[DFT (r2SCAN)] zinc beryllium rhenium nitride (ZnBe₃ReN₅) (space group Cc): volumetric mass density = 6.22 g/cm³, cohesive energy of the solid = 5.06 eV atom⁻¹
[DFT-PBE] EuAsO4 (space group I41/amd): shear elastic modulus = 41.6 GPa, E-modulus = 110 GPa
[DD-r2SCANH] LiBe(CO₃)F (space group R3): calculated band gap = 11.58 eV
[r2SCAN+rVV10] Si₃B₂C₃S₂ (space group P3m1): volume per atom = 11.8 Å³ per atom
[the learned potential PET-MAD, at its own relaxed structure and not DFT's] cesium sodium lanthanum arsenide (Cs₂NaLaAs₂) (space group Ibam): V_0 (MLIP-relaxed structure) = 38.34 Å³ per atom, formation energy from a machine learning potential at its own optimized geometries = -0.921 eV atom⁻¹, ΔE_MLIP vs. competing phases (all phases MLIP-relaxed) = -1 meV atom⁻¹
[r2SCAN+rVV10] SbSiI7 (space group P63): volume per atom = 43.0 Å³ per atom
[r2SCAN+U] CdMnO2 (space group R-3m): energy above the lowest-energy combination of other phases = 15 meV atom⁻¹
[DFT (r2SCAN)] BaTiTeO₆ (space group P312): bulk elastic modulus = 97 GPa
[r2SCAN+rVV10] Ca3As2 (space group P-4m2): calculated band gap = 1.74 eV
[hybrid DFT (HSE06)] barium holmium nickel oxide (BaHo₂NiO₅) (space group Immm) (remark: 4f levels left out): calculated band gap = 3.62 eV
[r2SCAN0] sodium calcium beryllium fluoride (NaCaBe₂F₇) (space group P1̄): volume per atom = 11.3 Å³ per atom
[HSEsol] Cs2RbI3 (space group P63/mcm): volume per atom = 53.5 Å³ per atom
[DFT-PBE] Ti2MoIr3Ga3 (space group R-3c): volumetric mass density = 12.09 g/cm³, energy above the lowest-energy combination of other phases = 24 meV atom⁻¹, cohesive energy of the solid = 5.75 eV atom⁻¹, DOS at the Fermi level = 0.55 per eV per atom
[hybrid DFT (HSE06)] hafnium tungsten oxide (HfW₂O₈) (space group C2/m): formation energy = -2.53 eV atom⁻¹
[DFT (r2SCAN)] Fe3Pd (space group P4/mbm): magnetization M = 2.28 μ_B/atom
[G₀W₀@r2SCAN] LiOH (space group P4/nmm): calculated E_g,dir − E_g (G0W0, no excitonic effects) = 0.00 eV